Simulation summary

r2SCAN meta-GGA gives a neutral Pd self-interstitial in YbPdBi [F-43m, no. 216] (24-atom host supercell) (remark: doubtful) a density of states N(E) averaged over approximately EF ± 0.4 eV of 5.333 states/eV per atom.
MS0 predicts that a (110)-oriented surface of Zr₂Pt₂GaBi [I-42d, no. 122] (6.7 Å thick) (remark: doubtful: it includes the strain energy of another functional's geometry) has a γ_surf of 1.73 J/m^2.
r2SCAN+D3(BJ) gives Hf₃TaS₂Se₆ [P2/m, no. 10] a V/N of 23.6 Å³/atom.
r2SCAN meta-GGA gives an As-for-Si substitution in thortveitite (scandium disilicate) (1 out of 8) a substitutional energy of 7.34 eV.
MACE-MPA-0 (machine-learned potential) gives K2MgGeSe4 [I-42m] an arithmetic mean of the Voigt and Reuss shear moduli of 5.79 GPa, a VRH Young's modulus of 15.81 GPa, a second-order elastic constant C11 of 28.75 GPa, a second-order elastic constant C12 of 12.75 GPa, a second-order elastic constant C13 of 8.57 GPa and a second-order elastic constant C33 of 67.97 GPa.
r2SCAN+rVV10 gives an In-for-Fe substitution in FeZrBr₆ [C2/m, no. 12] (1 out of 4) a total spin moment per cell of 3.047 μB and a maximum site-projected spin moment of 3.573 μB.
DFT (PBEsol) gives Ti₃VFe₄ [P4/mmm, no. 123] a theoretical electronic band gap of 0.00 eV.
PBEsol+U predicts that a (11-20)-oriented surface of Cd₄ZnS₄Se [R3m, no. 160] (8.2 Å thick) (remark: doubtful: it includes the strain energy of another functional's geometry) has a γ_surf of 0.41 J/m^2.